DFT results

CdS (space group F4̄3m), pure shear stress on the (111) plane in the [112̄] direction / r²SCAN / length of the most stretched Cd–S bond at 17.5% shear strain: 2.554 Å / length of the most stretched Cd–S bond at 21% shear strain: 2.558 Å / length of the most stretched Cd–S bond at 24.5% shear strain: 2.562 Å / length of the most stretched Cd–S bond at 28% shear strain: 2.566 Å / length of the most stretched Cd–S bond at 31.5% shear strain: 2.571 Å / length of the most stretched Cd–S bond at 35% shear strain: 2.577 Å